Relaxed structures from a DFT study of these cases:
- B on Si's site with added H near the interface of Si3N4 on Si(001)
- B on Si's site near the interface of Si3N4 on Si(001)

They can include metastable forms and reference structures, such as a clean host or a free molecule. Learned potentials proposed many of the starting structures, and made any amorphous part.

A periodic cell (BH19N72Si162, charge +2), relaxed in r2SCAN:
254
Lattice="11.5491 0 0 0 11.5491 0 0.5542 0.4135 28.1478" pbc="T T T"
N 6.86 3.536 0.036
Si 6.582 8.955 0.041
N 11.409 5.037 0.096
N 6.579 10.644 0.136
H 0.078 6.015 0.255
N 4.036 3.961 0.46
N 4.163 0.226 0.567
Si 9.729 0.452 0.809
Si 9.747 8.464 0.948
Si 9.932 4.545 0.978
Si 2.478 3.48 1.14
Si 5.635 3.806 1.216
Si 2.553 11.532 1.231
Si 2.806 7.725 1.331
Si 5.647 11.414 1.413
Si 5.211 7.834 1.54
Si 9.962 2.36 2.238
Si 2.107 5.666 2.358
Si 9.762 6.378 2.383
Si 5.872 5.806 2.521
Si 9.632 10.184 2.488
Si 5.98 1.918 2.584
Si 2.149 9.64 2.575
Si 2.254 1.816 2.704
Si 5.703 9.67 2.933
Si 8.022 2.146 3.74
Si 0.16 6.029 3.724
Si 0.188 2.13 3.811
Si 7.863 6.032 3.783
Si 0.085 9.866 3.782
Si 3.946 5.758 3.895
Si 7.813 9.828 3.954
Si 4.127 1.915 4.058
Si 3.821 9.722 4.22
Si 7.9 4.058 5.141
Si 0.137 0.203 5.22
Si 7.869 0.246 5.237
Si 0.14 4.084 5.153
Si 0.134 7.906 5.163
Si 4.005 3.907 5.306
Si 3.918 7.683 5.324
Si 7.823 7.867 5.256
Si 3.974 0.103 5.5
Si 9.772 0.15 6.628
Si 2.031 3.998 6.589
Si 5.972 3.998 6.563
Si 9.779 4.019 6.572
Si 1.99 7.819 6.627
Si 5.893 7.809 6.609
Si 9.769 7.83 6.579
Si 1.985 0.172 6.708
Si 5.979 0.154 6.692
Si 2.001 2.117 8.013
Si 5.914 2.116 7.985
Si 9.751 2.094 7.984
Si 2.012 5.904 7.977
Si 5.901 5.891 7.961
Si 9.752 5.927 7.98
Si 2.031 9.735 7.994
Si 5.918 9.723 7.984
Si 9.756 9.738 7.984
Si 3.965 2.106 9.33
Si 3.958 5.918 9.313
Si 7.796 5.894 9.332
Si 3.974 9.729 9.334
Si 7.806 2.099 9.361
Si 11.655 2.099 9.388
Si 11.67 5.892 9.36
Si 7.813 9.695 9.364
Si 11.675 9.701 9.37
Si 3.957 11.678 10.635
Si 3.962 4.028 10.706
Si 3.95 7.803 10.734
Si 7.737 11.67 10.651
Si 11.681 11.661 10.665
Si 7.82 4.02 10.754
Si 11.684 4.019 10.766
Si 7.741 7.769 10.751
Si 11.677 7.779 10.768
Si 9.696 11.671 11.908
Si 9.689 7.689 12.047
Si 2.074 11.672 12.027
Si 2.082 4.032 12.123
Si 5.862 4.03 12.091
Si 9.764 4.024 12.109
Si 5.803 11.646 12.074
Si 2.068 7.767 12.17
Si 5.802 7.79 12.202
Si 9.471 9.71 13.141
Si 9.781 2.007 13.285
Si 2.139 2.049 13.37
Si 5.842 2.064 13.36
Si 1.932 9.767 13.422
Si 5.689 9.757 13.532
Si 2.142 5.872 13.644
Si 5.843 5.856 13.621
Si 9.763 5.885 13.597
Si 11.345 9.742 14.425
Si 7.834 1.986 14.547
Si 11.733 1.974 14.6
Si 7.726 9.702 14.703
Si 3.997 2.131 14.829
Si 7.801 5.807 14.949
Si 11.747 5.895 14.977
Si 4.019 5.83 15.2
Si 3.583 9.805 15.228
Si 11.455 11.577 15.874
Si 7.814 11.689 15.936
Si 11.652 8.081 16.036
Si 7.901 3.708 16.092
Si 11.744 3.754 16.099
Si 7.831 7.839 16.151
Si 3.906 0.399 16.373
Si 4.049 3.755 16.593
Si 4.067 7.837 16.599
Si 1.524 10.053 16.608
H 9.572 9.794 17.233
Si 9.659 0.65 17.301
Si 9.839 3.14 17.297
Si 9.749 8.304 17.349
Si 6.038 11.703 17.448
Si 6.099 8.482 17.571
Si 6.237 3.2 17.674
Si 1.885 3.354 17.699
B 2.415 0.622 17.839
N 3.381 7.507 18.216
N 6.096 10.129 18.229
H 0.654 7.57 18.28
N 2.146 10.734 18.288
H 3.055 10.276 18.424
N 6.355 1.542 18.492
N 1.723 1.688 18.484
N 9.877 4.02 18.864
N 6.733 4.322 18.949
N 1.414 4.565 18.886
N 6.037 7.408 18.936
H 6.742 10.135 19.027
Si 1.884 7.598 19.067
H 6.886 6.991 19.294
N 4.161 5.133 19.405
Si 4.514 6.838 19.427
Si 9.98 11.164 19.414
N 11.225 9.9 19.482
Si 8.306 4.079 19.672
Si 11.415 4.323 19.732
Si 9.887 8.72 19.656
Si 1.286 10.287 19.853
Si 0.808 1.432 20.074
N 8.828 10.09 20.142
N 10.707 0.917 20.187
Si 6.492 1.708 20.247
Si 5.465 4.312 20.199
Si 2.562 5.035 20.151
N 2.179 8.948 20.168
H 10.071 1.694 20.348
N 1.887 6.578 20.432
N 7.906 2.634 20.621
N 0.548 2.988 20.626
N 5.174 2.731 20.71
H 4.019 10.262 20.928
N 1.6 11.627 20.886
N 9.312 7.774 20.989
N 8.468 5.07 21.081
H 6.156 8.7 21.054
N 11.054 5.148 21.248
N 4.277 7.218 21.173
Si 2.695 7.842 21.359
N 6.067 0.599 21.529
Si 8.384 9.239 21.619
N 5.828 5.118 21.687
H 6.591 5.783 21.68
Si 9.662 6.179 21.689
N 6.662 9.268 21.732
N 3.058 4.527 21.753
N 4.04 10.485 21.922
Si 11.304 3.547 22.025
Si 8.361 3.616 21.997
Si 4.956 1.837 22.174
Si 4.33 5.762 22.205
N 3.233 1.67 22.338
Si 5.756 10.619 22.315
Si 2.717 11.574 22.273
N 9.851 2.825 22.377
H 11.557 8.893 22.559
Si 2.549 3.205 22.784
H 11.054 11.616 22.803
N 2.381 8.195 22.938
N 11.302 8.006 22.982
N 0.875 3.091 23.187
N 8.996 9.559 23.24
N 9.34 6.423 23.424
N 8.034 3.824 23.7
N 5.487 2.06 23.829
Si 1.138 7.483 23.822
Si 9.842 8.095 23.836
N 2.146 10.917 23.806
N 10.928 11.54 23.811
N 8.269 0.973 23.862
Si 9.159 2.439 23.898
N 4.248 6.016 23.906
N 1.404 5.848 24.029
N 6.104 10.852 24.017
H 4.458 7.94 24.205
Si 2.701 9.3 24.222
Si 9.264 11.104 24.19
N 3.138 3.597 24.325
Si 6.636 0.911 24.462
Si 8.423 5.336 24.485
H 0.633 5.357 24.48
N 4.322 8.86 24.618
Si 2.854 5.263 24.73
Si 12.034 2.797 24.814
Si 0.833 11.585 24.777
N 7.078 6.32 24.883
Si 5.52 5.68 25.014
N 10.333 2.541 25.059
Si 4.492 2.834 25.06
N 1.436 8.484 25.217
Si 5.574 9.786 25.274
N 1.326 1.534 25.521
N 10.137 8.418 25.544
N 5.258 4.178 25.784
N 11.982 4.149 25.863
N 8.843 10.856 25.863
N 9.132 4.886 26.02
N 11.934 10.736 26.138
N 6.606 1.027 26.204
Si 10.352 3.749 26.242
Si 11.714 9.055 26.222
N 3.949 1.766 26.305
N 7.01 8.855 26.278
Si 6.8 7.094 26.446
Si 8.852 9.24 26.352
N 2.83 5.38 26.471
N 4.762 10.596 26.506
N 5.215 6.556 26.563
Si 2.328 1.749 26.934
Si 8.026 0.401 27.045
Si 5.051 0.653 26.99
H 4.035 10.064 26.966
Si 1.435 4.613 27.145
Si 4.457 5.098 27.065
H 10.344 3.266 27.623
Si 8.59 5.081 27.686
N 7.81 6.588 27.696
Si 12.024 11.082 27.82
N 9.061 1.342 27.91
N 2.068 3.214 27.922
H 2.977 8.307 28.047
N 11.636 9.246 28.001
N 2.052 11.912 27.985
H 7.751 2.981 28.127
H 8.409 7.31 28.084
N 8.868 9.007 28.058

A periodic cell (BH19N72Si162, charge +2), relaxed in r2SCAN:
254
Lattice="11.5491 0 0 0 11.5491 0 0.5542 0.4135 28.1478" pbc="T T T"
N 6.85 3.53 0.033
N 11.399 5.04 0.087
Si 6.581 8.95 0.055
N 6.569 10.638 0.134
H 0.08 6.011 0.266
N 4.03 3.96 0.46
N 4.155 0.218 0.563
Si 9.722 0.453 0.809
Si 9.929 4.542 0.983
Si 9.746 8.459 0.957
Si 2.472 3.482 1.146
Si 5.63 3.802 1.219
Si 2.544 11.526 1.231
Si 2.802 7.722 1.333
Si 5.639 11.411 1.416
Si 5.206 7.828 1.546
Si 9.961 2.357 2.237
Si 2.103 5.664 2.359
Si 9.761 6.373 2.383
Si 5.871 5.801 2.524
Si 9.63 10.186 2.484
Si 5.974 1.914 2.584
Si 2.145 9.637 2.574
Si 2.249 1.81 2.7
Si 5.7 9.669 2.935
Si 8.019 2.143 3.738
Si 0.157 6.028 3.728
Si 0.185 2.127 3.812
Si 7.861 6.03 3.785
Si 0.082 9.864 3.785
Si 3.943 5.755 3.896
Si 7.813 9.825 3.953
Si 4.121 1.91 4.057
Si 3.818 9.718 4.221
Si 7.9 4.053 5.14
Si 0.137 0.2 5.22
Si 7.868 0.243 5.236
Si 0.139 4.08 5.153
Si 0.133 7.903 5.165
Si 4.003 3.903 5.303
Si 3.915 7.681 5.323
Si 7.823 7.865 5.255
Si 3.971 0.1 5.499
Si 9.772 0.147 6.629
Si 2.031 3.996 6.589
Si 5.97 3.995 6.561
Si 9.777 4.016 6.573
Si 1.99 7.816 6.629
Si 5.892 7.808 6.606
Si 9.768 7.828 6.581
Si 1.985 0.169 6.709
Si 5.977 0.152 6.691
Si 2.002 2.114 8.014
Si 5.914 2.114 7.985
Si 9.751 2.091 7.984
Si 2.013 5.9 7.977
Si 5.9 5.89 7.955
Si 9.751 5.923 7.982
Si 2.031 9.732 7.995
Si 5.918 9.721 7.984
Si 9.756 9.735 7.985
Si 3.966 2.103 9.332
Si 3.962 5.916 9.311
Si 7.79 5.893 9.331
Si 3.976 9.728 9.335
Si 7.806 2.096 9.361
Si 11.657 2.096 9.389
Si 11.672 5.889 9.358
Si 7.813 9.694 9.366
Si 11.677 9.699 9.371
Si 3.958 11.675 10.64
Si 3.97 4.028 10.705
Si 3.953 7.801 10.734
Si 7.737 11.668 10.656
Si 11.683 11.659 10.666
Si 7.82 4.019 10.751
Si 11.692 4.018 10.767
Si 7.736 7.768 10.753
Si 11.678 7.774 10.768
Si 9.699 11.67 11.908
Si 9.689 7.682 12.041
Si 2.075 11.669 12.03
Si 2.093 4.032 12.124
Si 5.866 4.023 12.096
Si 9.766 4.032 12.099
Si 5.804 11.645 12.082
Si 2.071 7.764 12.168
Si 5.8 7.79 12.209
Si 9.465 9.703 13.132
Si 9.78 2.017 13.27
Si 2.153 2.05 13.37
Si 5.841 2.059 13.374
Si 1.94 9.761 13.423
Si 2.155 5.872 13.646
Si 5.857 5.852 13.618
Si 9.778 5.885 13.598
Si 5.684 9.758 13.553
Si 11.344 9.719 14.402
Si 7.844 1.985 14.544
Si 11.734 2.001 14.576
Si 7.736 9.698 14.71
Si 3.998 2.104 14.852
Si 7.816 5.803 14.947
Si 11.763 5.906 14.983
Si 4.039 5.835 15.198
Si 3.616 9.791 15.206
Si 11.452 11.578 15.784
Si 7.827 11.691 15.936
Si 11.698 8.102 16.041
Si 7.917 3.703 16.091
Si 11.768 3.759 16.105
Si 7.852 7.83 16.153
Si 3.89 0.37 16.412
Si 4.069 3.76 16.586
Si 4.098 7.843 16.599
Si 1.538 10.123 16.661
Si 9.699 0.636 17.281
Si 9.859 3.14 17.297
Si 9.776 8.284 17.348
H 9.586 9.776 17.262
Si 6.048 11.692 17.452
Si 6.132 8.483 17.581
Si 6.249 3.2 17.67
Si 1.92 3.387 17.71
B 2.387 0.6 17.877
N 3.42 7.477 18.205
N 6.176 10.126 18.23
N 1.929 10.827 18.243
H 0.707 7.615 18.26
N 6.362 1.54 18.489
N 1.788 1.746 18.534
N 9.882 4.035 18.862
N 1.416 4.592 18.893
N 6.065 7.408 18.95
N 6.741 4.32 18.951
Si 1.936 7.612 19.048
H 6.885 10.142 18.974
H 6.912 6.989 19.308
N 4.171 5.135 19.416
Si 4.54 6.836 19.429
Si 9.991 11.124 19.394
N 11.216 9.842 19.559
Si 8.313 4.079 19.67
Si 11.412 4.356 19.73
Si 9.874 8.686 19.663
Si 1.306 10.236 19.718
Si 0.782 1.494 19.985
N 2.247 8.971 20.144
N 8.816 10.076 20.131
N 10.719 0.889 20.183
Si 6.503 1.705 20.236
Si 5.476 4.313 20.199
Si 2.567 5.058 20.15
H 10.066 1.651 20.36
N 1.891 6.603 20.426
N 7.921 2.624 20.613
N 0.518 3.004 20.616
N 5.189 2.731 20.71
H 4.009 10.258 20.919
N 9.291 7.762 21.003
H 6.185 8.747 20.996
N 1.482 11.58 20.972
N 8.469 5.059 21.088
N 4.286 7.217 21.178
N 11.051 5.159 21.259
Si 2.71 7.859 21.351
N 6.082 0.602 21.53
H 0.626 11.396 21.511
Si 8.387 9.236 21.623
N 3.052 4.529 21.749
N 5.831 5.112 21.694
H 6.593 5.779 21.695
Si 9.651 6.177 21.704
N 6.668 9.263 21.73
N 4.06 10.487 21.913
Si 8.361 3.604 21.995
Si 11.294 3.555 22.025
Si 4.98 1.844 22.17
Si 4.333 5.762 22.204
N 3.243 1.665 22.312
Si 5.78 10.62 22.31
N 9.852 2.808 22.383
Si 2.793 11.567 22.351
H 11.537 8.875 22.538
Si 2.55 3.208 22.775
H 10.921 0.442 22.891
N 2.372 8.213 22.927
N 11.292 7.996 22.981
N 0.874 3.07 23.173
N 8.995 9.555 23.247
N 9.335 6.416 23.436
N 8.032 3.82 23.699
N 5.484 2.054 23.831
Si 1.135 7.481 23.81
Si 9.836 8.087 23.844
N 2.16 10.919 23.83
N 10.923 11.563 23.815
N 8.271 0.971 23.868
Si 9.151 2.445 23.911
N 4.245 6.013 23.904
N 1.406 5.845 24.017
N 6.108 10.847 24.015
H 4.467 7.938 24.186
Si 2.702 9.282 24.24
Si 9.256 11.097 24.203
N 3.136 3.589 24.317
Si 6.636 0.906 24.468
Si 8.417 5.33 24.494
H 0.634 5.365 24.48
N 4.327 8.852 24.613
Si 2.853 5.259 24.727
Si 0.488 2.806 24.812
Si 0.829 11.598 24.789
N 7.073 6.315 24.886
Si 5.515 5.679 25.017
N 10.337 2.549 25.056
Si 4.489 2.831 25.063
N 1.431 8.475 25.214
Si 5.579 9.777 25.276
N 1.325 1.54 25.521
N 10.134 8.413 25.548
N 5.252 4.176 25.783
N 11.984 4.159 25.853
N 8.835 10.846 25.868
N 9.126 4.876 26.025
N 11.924 10.728 26.128
N 6.6 1.022 26.204
Si 10.357 3.752 26.247
Si 11.71 9.046 26.226
N 3.944 1.762 26.303
N 7.006 8.849 26.276
Si 8.845 9.23 26.36
N 2.828 5.377 26.465
Si 6.795 7.089 26.451
N 4.751 10.593 26.492
N 5.21 6.553 26.562
Si 2.326 1.75 26.942
Si 5.045 0.646 26.992
H 4.049 10.05 26.979
Si 8.02 0.396 27.052
Si 1.432 4.616 27.145
Si 4.453 5.096 27.068
H 10.37 3.257 27.622
Si 8.584 5.072 27.693
N 7.809 6.582 27.695
Si 12.013 11.082 27.817
N 9.056 1.344 27.904
N 2.063 3.215 27.92
H 2.978 8.307 28.047
N 11.631 9.245 27.997
N 2.045 11.907 27.978
H 7.744 2.976 28.131
H 8.403 7.303 28.092
N 8.864 9 28.063

A periodic cell (BH19N72Si162, charge +2), relaxed in r2SCAN:
254
Lattice="11.5491 0 0 0 11.5491 0 0.5542 0.4135 28.1478" pbc="T T T"
N 6.845 3.531 0.036
N 11.396 5.042 0.09
Si 6.582 8.95 0.054
N 6.574 10.638 0.138
H 0.071 6.015 0.265
N 4.027 3.969 0.461
N 4.158 0.222 0.567
Si 9.724 0.453 0.811
Si 9.927 4.54 0.985
Si 9.749 8.459 0.952
Si 2.468 3.487 1.144
Si 5.625 3.805 1.221
Si 2.547 11.532 1.234
Si 2.801 7.725 1.334
Si 5.641 11.412 1.417
Si 5.207 7.829 1.547
Si 9.96 2.357 2.24
Si 2.1 5.666 2.359
Si 9.759 6.374 2.384
Si 5.868 5.803 2.526
Si 9.631 10.184 2.483
Si 5.972 1.915 2.586
Si 2.145 9.641 2.575
Si 2.248 1.816 2.701
Si 5.699 9.669 2.936
Si 8.017 2.143 3.739
Si 0.155 6.028 3.729
Si 0.184 2.127 3.814
Si 7.859 6.029 3.786
Si 0.082 9.863 3.785
Si 3.94 5.755 3.897
Si 7.812 9.824 3.952
Si 4.12 1.911 4.059
Si 3.817 9.717 4.222
Si 7.897 4.053 5.14
Si 0.135 0.199 5.221
Si 7.866 0.242 5.236
Si 0.137 4.079 5.154
Si 0.131 7.902 5.167
Si 4 3.903 5.304
Si 3.912 7.68 5.325
Si 7.821 7.864 5.256
Si 3.969 0.1 5.5
Si 9.77 0.145 6.628
Si 2.028 3.994 6.591
Si 5.967 3.994 6.561
Si 9.775 4.014 6.573
Si 1.987 7.814 6.632
Si 5.889 7.807 6.607
Si 9.766 7.826 6.582
Si 5.975 0.15 6.69
Si 1.983 0.167 6.711
Si 2 2.111 8.016
Si 5.911 2.112 7.984
Si 9.748 2.089 7.984
Si 2.01 5.897 7.98
Si 5.897 5.887 7.956
Si 9.747 5.921 7.982
Si 2.028 9.729 7.998
Si 5.915 9.72 7.985
Si 9.752 9.734 7.985
Si 3.964 2.099 9.334
Si 3.96 5.911 9.314
Si 7.786 5.889 9.331
Si 3.973 9.724 9.338
Si 7.803 2.092 9.36
Si 11.653 2.093 9.389
Si 11.667 5.884 9.36
Si 7.81 9.692 9.366
Si 11.672 9.696 9.373
Si 3.955 11.672 10.643
Si 3.969 4.022 10.708
Si 7.816 4.014 10.75
Si 3.95 7.797 10.736
Si 7.732 11.667 10.656
Si 11.678 11.657 10.667
Si 11.685 4.012 10.769
Si 7.731 7.764 10.751
Si 11.672 7.77 10.768
Si 9.694 11.671 11.908
Si 9.682 7.677 12.041
Si 2.07 11.666 12.031
Si 2.089 4.025 12.122
Si 5.867 4.013 12.099
Si 9.758 4.024 12.102
Si 5.802 11.64 12.085
Si 2.066 7.758 12.167
Si 5.799 7.786 12.21
Si 9.456 9.7 13.125
Si 9.771 2.012 13.279
Si 2.145 2.045 13.372
Si 5.839 2.05 13.381
Si 1.934 9.755 13.42
Si 5.861 5.845 13.617
Si 2.147 5.865 13.642
Si 9.77 5.879 13.598
Si 5.68 9.753 13.556
Si 11.335 9.724 14.394
Si 7.838 1.968 14.562
Si 11.728 2.005 14.582
Si 7.735 9.697 14.71
Si 3.99 2.099 14.853
Si 7.814 5.792 14.957
Si 11.754 5.897 14.98
Si 4.038 5.816 15.184
Si 3.606 9.793 15.203
Si 11.437 11.579 15.779
Si 11.687 8.1 16.022
Si 7.829 11.673 15.963
Si 7.909 3.689 16.105
Si 11.753 3.759 16.118
Si 7.868 7.831 16.152
Si 3.876 0.368 16.415
Si 4.053 3.754 16.589
Si 4.116 7.832 16.556
Si 1.515 10.126 16.656
Si 9.706 0.606 17.312
Si 9.848 3.116 17.311
H 9.609 9.767 17.29
Si 9.786 8.273 17.364
Si 6.03 11.682 17.459
Si 6.136 8.473 17.565
Si 6.233 3.186 17.677
Si 1.905 3.386 17.723
B 2.358 0.612 17.874
N 3.442 7.459 18.183
H 0.696 7.643 18.229
N 6.119 10.109 18.25
N 1.895 10.825 18.235
N 6.345 1.528 18.5
N 1.771 1.759 18.523
N 9.866 4.013 18.873
N 1.397 4.622 18.901
N 6.075 7.377 18.92
N 6.718 4.307 18.962
Si 1.941 7.557 18.972
H 6.821 10.124 19.001
H 6.928 6.996 19.307
N 4.144 5.121 19.426
Si 4.563 6.797 19.405
Si 10.022 11.101 19.443
H 3.25 9.39 19.625
N 11.245 9.786 19.636
Si 8.294 4.065 19.681
Si 11.397 4.331 19.738
Si 9.875 8.665 19.688
Si 1.284 10.345 19.774
N 2.389 9.027 20.034
Si 0.835 1.45 20.061
N 8.823 10.06 20.142
N 10.744 0.884 20.185
Si 5.453 4.29 20.208
Si 2.534 5.079 20.17
Si 6.487 1.695 20.251
H 10.089 1.656 20.286
N 1.878 6.669 20.419
N 7.9 2.617 20.626
N 0.534 2.997 20.624
N 5.164 2.714 20.717
H 4.165 10.667 20.867
N 1.627 11.63 20.869
N 9.267 7.743 21.012
H 6.152 8.72 21.048
N 8.456 5.049 21.097
N 4.31 7.215 21.154
N 11.046 5.154 21.257
Si 2.76 7.863 21.35
N 6.067 0.594 21.542
Si 8.374 9.226 21.632
N 5.816 5.097 21.695
H 6.6 5.737 21.701
Si 9.641 6.161 21.71
N 6.654 9.265 21.745
N 3.029 4.563 21.762
N 4.046 10.523 21.873
Si 11.293 3.543 22.026
Si 8.356 3.592 22.006
Si 4.953 1.832 22.187
Si 4.333 5.759 22.212
N 3.224 1.688 22.34
Si 5.762 10.618 22.336
Si 2.709 11.592 22.272
N 9.848 2.809 22.384
H 11.516 8.902 22.55
Si 2.539 3.22 22.787
H 11.044 11.625 22.803
N 2.353 8.253 22.888
N 11.284 8.007 22.97
N 0.869 3.099 23.187
N 8.988 9.55 23.248
N 9.34 6.407 23.443
N 8.031 3.811 23.709
N 5.482 2.057 23.839
Si 1.131 7.499 23.792
Si 9.833 8.085 23.845
N 2.152 10.931 23.802
N 10.926 11.534 23.811
N 8.267 0.968 23.871
Si 9.161 2.431 23.911
N 4.245 6.035 23.906
N 1.412 5.868 24.012
N 6.107 10.85 24.03
H 4.443 7.938 24.201
Si 2.691 9.318 24.222
Si 9.261 11.098 24.198
N 3.139 3.611 24.321
Si 6.635 0.911 24.475
Si 8.419 5.321 24.501
H 0.633 5.379 24.453
N 4.318 8.875 24.58
Si 2.85 5.275 24.732
Si 12.034 2.806 24.816
Si 0.832 11.594 24.777
N 7.077 6.313 24.888
Si 5.516 5.686 25.019
N 10.337 2.539 25.067
Si 4.486 2.838 25.066
N 1.434 8.492 25.192
Si 5.571 9.78 25.281
N 1.327 1.541 25.518
N 10.138 8.417 25.546
N 5.247 4.186 25.785
N 11.981 4.165 25.851
N 8.842 10.851 25.869
N 9.125 4.87 26.033
N 11.943 10.736 26.134
N 6.601 1.024 26.212
Si 11.715 9.056 26.219
N 3.944 1.767 26.307
Si 10.357 3.747 26.252
N 7.005 8.851 26.278
Si 8.85 9.236 26.358
N 2.823 5.394 26.47
Si 6.799 7.092 26.452
N 4.747 10.593 26.501
N 5.209 6.565 26.561
Si 2.324 1.753 26.939
Si 5.043 0.65 26.994
H 4.035 10.058 26.982
Si 8.022 0.398 27.054
Si 1.427 4.622 27.143
Si 4.449 5.108 27.07
H 10.381 3.26 27.63
Si 8.582 5.071 27.698
N 7.808 6.582 27.698
Si 12.021 11.085 27.819
N 9.057 1.346 27.909
N 2.062 3.222 27.917
H 2.977 8.31 28.048
N 11.634 9.245 27.994
N 2.049 11.915 27.984
H 7.738 2.976 28.132
H 8.406 7.303 28.089
N 8.866 9 28.061
